Calculated properties

With LAK on r2SCAN geometries, we obtain for a Zn atom (neighbours O at 1.97, 2.06, 2.07, 2.15 and 2.30 Å; H at 2.00 Å; nearest metal Zn at 2.73 Å; 2.0 Å from the defect) at interstitial H (charge 0; as H on metal; nearest metals Zn at 1.7 Å, Zn at 2.0 Å, Ga at 2.7 Å, Zn at 2.9 Å and In at 3.2 Å) in InGaZnO4 (amorphous) (remark: a learned potential made the glass; the isotropic part lacks core polarization; this form is never the stable one in HSE06) an isotropic part of the ⁶⁷Zn hyperfine interaction of -18.1 MHz, a smallest-magnitude principal component of the zinc-67 hyperfine interaction of -10.4 MHz, an intermediate-magnitude principal component of the zinc-67 hyperfine interaction of -21.6 MHz and a principal ⁶⁷Zn hyperfine coupling constant of largest magnitude of -22.3 MHz.